Simulation summary

| crystal | space group | theory | refractive index in HSE06 | birefringence in HSE06 | experimental value |
|---|---|---|---|---|---|
| cesium lithium tungstate (CsLiWO4) | No. 82 | HSE06, on the structure from r2SCAN, of the electrons alone, at long wavelengths | 1.553 | 0.001 | - |
| beta-gallium oxyhydroxide | No. 31 | HSE06, on the structure from r2SCAN+D4, of the electrons alone, at long wavelengths | 1.879 | 0.021 | GaO(OH) (orthorhombic, Pnma): refractive index 1.84 |
| sodium metaborate (NaBO2) | No. 167 | HSE06, on the structure from r2SCAN, of the electrons alone, at long wavelengths | 1.526 | 0.110 | refractive index 1.57 (at 589 nm, middle principal value) |
| ordered CaHf0.5Zr0.5N2 | No. 166 | HSE06, on the structure from r2SCAN, of the electrons alone, at long wavelengths | 2.702 | 0.252 | - |
| Cs3Hf2S10Sc3 | No. 8 | HSE06, on the structure from r2SCAN+rVV10, of the electrons alone, at long wavelengths | 2.186 | 0.384 | - |
| ilmenite sodium niobate | - | HSE06, on the structure from r2SCAN, of the electrons alone, at long wavelengths | 1.889 | 0.352 | - |
| ThZr(CN2)N2 | R3m | HSE06, on the structure from r2SCAN, of the electrons alone, at long wavelengths | 2.310 | 0.300 | - |
| AuO8Se2Tl | No. 12 | HSE06, on the structure from r2SCAN+rVV10, of the electrons alone, at long wavelengths | 1.945 | 0.322 | - |
| InLiNbRh | No. 216 | HSE06, on the structure from r2SCAN, of the electrons alone, at long wavelengths | 4.760 | 0.000 | - |
| BeBiF7Hg2 | No. 1 | HSE06, on the structure from r2SCAN, of the electrons alone, at long wavelengths | 1.735 | 0.304 | - |
| barium hexafluorohafnate (BaHfF6) | No. 148 | HSE06, on the structure from r2SCAN, of the electrons alone, at long wavelengths | 1.519 | 0.031 | - |
| BaPbCl4 | Pmc21 | HSE06, on the structure from r2SCAN, of the electrons alone, at long wavelengths | 1.908 | 0.051 | - |